With r2SCAN, we obtain for a free-standing 4.05 nm thick (110) film of Cu (space group Fm-3m) (32 atomic layers, 300 K, current along [1-10], by projection on atomic spheres) a relative contribution of atomic layer 13 from the top to the ballistic conductance of 3.2 %, a relative contribution of atomic layer 14 from the top to the ballistic conductance of 3.2 %, a relative contribution of atomic layer 15 from the top to the ballistic conductance of 3.2 % and a relative contribution of atomic layer 16 from the top to the ballistic conductance of 3.2 %.
With r2SCAN, we obtain for an unsupported (111) film with a thickness of 1.24 nm, made of nickel disilicide (space group Fm-3m, No. 225) (atomic layers: 12, termination: Si on Ni (both surfaces), as-cut outer layer spacing: 0.78 Å, adsorbate: O (ordered, top surface, 8 atoms/nm²), temperature: 300 K, current direction: [10-1], projection: atomic spheres) a G_ads/G_total (ballistic, adsorbed O) of 3.1 %, a ballistic conductance projected onto layer 1 from the top (Si), normalised to the total of 3.1 %, a ballistic conductance projected onto layer 2 from the top (Ni), normalised to the total of 14.1 %, a ballistic conductance projected onto layer 3 from the top (Si), normalised to the total of 3.6 %, a ballistic conductance projected onto layer 4 from the top (Si), normalised to the total of 4.4 % and a ballistic conductance projected onto layer 5 from the top (Ni), normalised to the total of 16.8 %.
With r2SCAN, we obtain for an unsupported (110) film with a thickness of 1.05 nm, made of ruthenium monoaluminide (space group Pm-3m, No. 221) (thickness: 5 atomic layers, top-side adsorbate: ordered F at 7.9 atoms/nm², temperature: 300 K, transport direction: [001], partitioning: atomic-sphere projection) (remark: magnetic here, unlike the bulk, perhaps spuriously; functionals differ widely on its moments) a G_ads/G_total (ballistic, adsorbed F) of 0.7 %, a fraction of the ballistic conductance carried by layer 1 from the top (Al/Ru) of 21.1 %, a fraction of the ballistic conductance carried by layer 2 from the top (Al/Ru) of 21.2 %, a fraction of the ballistic conductance carried by layer 3 from the top (Al/Ru) of 16.1 %, a fraction of the ballistic conductance carried by layer 4 from the top (Al/Ru) of 20.3 % and a fraction of the ballistic conductance carried by layer 5 from the top (Al/Ru) of 20.6 %.
With r2SCAN, we obtain for a free-standing 0.66 nm thick (100) film of CoSi (space group P213) (12 atomic layers, both faces Co/Si-terminated and cut 0.87 Å above the next Co/Si layer, with 5.2 O atoms/nm² adsorbed in an ordered layer on the top face, 300 K, current along the less conductive in-plane <100> axis, by projection on atomic spheres) (remark: magnetic here, unlike the bulk, perhaps spuriously) a G_ads/G_total (ballistic, adsorbed O) of 2.4 %, a ballistic conductance projected onto layer 1 from the top (Co), normalised to the total of 9.4 %, a ballistic conductance projected onto layer 2 from the top (Si), normalised to the total of 1.5 %, a ballistic conductance projected onto layer 3 from the top (Si), normalised to the total of 1.3 %, a ballistic conductance projected onto layer 4 from the top (Co), normalised to the total of 16.9 % and a ballistic conductance projected onto layer 5 from the top (Co), normalised to the total of 11.9 %.
With r2SCAN, we obtain for a free-standing 0.32 nm thick (001) film of RhSi (space group Pnma) (4 atomic layers, both faces Si-terminated and cut 0.93 Å above the next Rh layer, 300 K, current along [010], by projection on atomic spheres) (remark: the relaxation wasn't fully converged; magnetic here, unlike the bulk, perhaps spuriously; functionals differ widely on its moments) a ballistic conductance projected onto layer 1 from the top (Si), normalised to the total of 10.4 % and a ballistic conductance projected onto layer 2 from the top (Rh), normalised to the total of 39.6 %.
Calculations on an unsupported (110) film with a thickness of 2.83 nm, made of copper dialuminide (space group I4/mcm, No. 140) (27 atomic planes, both surfaces ending in Al 0.77 Å above the adjacent Cu plane as cut, current in the [001] direction at 300 K, from atomic-sphere projections) with r2SCAN yield a ballistic conductance projected onto layer 7 from the top (Al), normalised to the total of 1.7 %, a ballistic conductance projected onto layer 8 from the top (Al), normalised to the total of 3.1 %, a ballistic conductance projected onto layer 9 from the top (Al), normalised to the total of 1.6 %, a ballistic conductance projected onto layer 10 from the top (Cu), normalised to the total of 7.9 %, a ballistic conductance projected onto layer 11 from the top (Al), normalised to the total of 1.6 % and a ballistic conductance projected onto layer 12 from the top (Al), normalised to the total of 3.2 %.
With r2SCAN, we obtain for an unsupported (111) film with a thickness of 1.18 nm, made of scandium trialuminide (space group Pm-3m, No. 221) (thickness: 5 atomic layers, top-side adsorbate: ordered F at 3.5 atoms/nm², temperature: 300 K, transport direction: [10-1], partitioning: atomic-sphere projection) a G_ads/G_total (ballistic, adsorbed F) of 1.2 %, a fraction of the ballistic conductance carried by layer 1 from the top (Al/Sc) of 21.5 %, a fraction of the ballistic conductance carried by layer 2 from the top (Al/Sc) of 18.8 %, a fraction of the ballistic conductance carried by layer 3 from the top (Al/Sc) of 16.2 %, a fraction of the ballistic conductance carried by layer 4 from the top (Al/Sc) of 20.1 % and a fraction of the ballistic conductance carried by layer 5 from the top (Al/Sc) of 22.3 %.
Calculations on a freestanding 1.33-nm-diameter nanowire oriented along the [0001] direction of tungsten monocarbide (space group P-6m2, No. 187) (38-atom W19C19 repeat unit, axial transport at 300 K, atomic-sphere projection) with r2SCAN (remark: partly reconstructed from the ideal cut; magnetic here, unlike the bulk, perhaps spuriously; functionals differ widely on its moments; the k-mesh may miscount a channel) yield a relative contribution of under-coordinated atoms to the ballistic conductance of 69.0 %.
Calculations on an unsupported (110) film with a thickness of 2.95 nm, made of rhodium aluminide (space group Pm-3m, No. 221) (decomposed using atomic-sphere projections, conduction along [001] at 300 K, film of 14 atomic planes) with r2SCAN yield a fraction of the ballistic conductance carried by layer 1 from the top (Al/Rh) of 12.3 %, a fraction of the ballistic conductance carried by layer 2 from the top (Al/Rh) of 7.8 %, a fraction of the ballistic conductance carried by layer 3 from the top (Al/Rh) of 6.2 %, a fraction of the ballistic conductance carried by layer 4 from the top (Al/Rh) of 5.7 %, a fraction of the ballistic conductance carried by layer 5 from the top (Al/Rh) of 5.9 % and a fraction of the ballistic conductance carried by layer 6 from the top (Al/Rh) of 6.0 %.
With r2SCAN, we obtain for an unsupported (100) film with a thickness of 1.79 nm, made of nickel monosilicide (space group Pnma, No. 62) (28 atomic planes, both surfaces ending in Si 0.87 Å above the adjacent Ni plane as cut, current in the [010] direction at 300 K, from atomic-sphere projections) a ballistic conductance projected onto layer 7 from the top (Ni), normalised to the total of 5.5 %, a ballistic conductance projected onto layer 8 from the top (Si), normalised to the total of 1.0 %, a ballistic conductance projected onto layer 9 from the top (Si), normalised to the total of 1.2 %, a ballistic conductance projected onto layer 10 from the top (Ni), normalised to the total of 4.9 %, a ballistic conductance projected onto layer 11 from the top (Ni), normalised to the total of 4.6 % and a ballistic conductance projected onto layer 12 from the top (Si), normalised to the total of 1.1 %.
Calculations on an unsupported (100) film with a thickness of 1.24 nm, made of cobalt disilicide (space group Fm-3m, No. 225) (conduction along [011] at 300 K, decomposed by atomic-sphere projection, ordered array of 7.1 hydrogen adatoms per nm² on the upper face of 9 atomic layers ending in silicon on both sides) with r2SCAN yield a ballistic conductance projected onto layer 6 from the top (Co), normalised to the total of 15.1 %, a ballistic conductance projected onto layer 7 from the top (Si), normalised to the total of 4.1 %, a ballistic conductance projected onto layer 8 from the top (Co), normalised to the total of 21.1 % and a ballistic conductance projected onto layer 9 from the top (Si), normalised to the total of 10.6 %.
Calculations on a freestanding 2.11-nm-diameter nanowire oriented along the [111] direction of molybdenum (space group Im-3m, No. 229) (61 atoms per unit cell, T = 300 K, transport along the wire axis, projected onto atomic spheres) with r2SCAN (remark: the k-mesh may miscount a channel) yield a relative contribution of under-coordinated atoms to the ballistic conductance of 55.0 %.
With r2SCAN, we obtain for an unsupported (110) film with a thickness of 1.09 nm, made of iridium (space group Fm-3m, No. 225) (thickness: 8 atomic layers, top-side adsorbate: ordered O at 9.5 atoms/nm², temperature: 300 K, transport direction: [1-10], partitioning: atomic-sphere projection) a G_ads/G_total (ballistic, adsorbed O) of 2.7 %, a relative contribution of atomic layer 1 from the top to the ballistic conductance of 14.0 %, a relative contribution of atomic layer 2 from the top to the ballistic conductance of 14.6 %, a relative contribution of atomic layer 3 from the top to the ballistic conductance of 9.7 %, a relative contribution of atomic layer 4 from the top to the ballistic conductance of 10.0 % and a relative contribution of atomic layer 5 from the top to the ballistic conductance of 10.8 %.
With r2SCAN, we obtain for a free-standing 1.98 nm diameter [110] nanowire of Al (space group Fm-3m) (55 atoms per repeat, 300 K, current along the wire, by projection on atomic spheres) a relative contribution of under-coordinated atoms to the ballistic conductance of 44.0 %.
With r2SCAN, we obtain for an unsupported (10-10) film with a thickness of 0.84 nm, made of molybdenum monophosphide (space group P-6m2, No. 187) (thickness: 6 atomic layers, non-equivalent faces, top termination: P, top-side adsorbate: N (ordered, 9.7 atoms/nm²), T = 300 K, J ∥ [0001], projection: atomic spheres) (remark: the adsorbed layer is unstable against desorbing as molecules) a ballistic conductance projected onto layer 6 from the top (Mo), normalised to the total of 35.3 %.
Calculations on a freestanding 0.96-nm-diameter nanowire oriented along the [110] direction of niobium monoarsenide (space group I41md, No. 109) (20-atom Nb10As10 repeat unit, axial transport at 300 K, atomic-sphere projection) with r2SCAN (remark: partly reconstructed from the ideal cut) yield a relative contribution of under-coordinated atoms to the ballistic conductance of 80.0 %.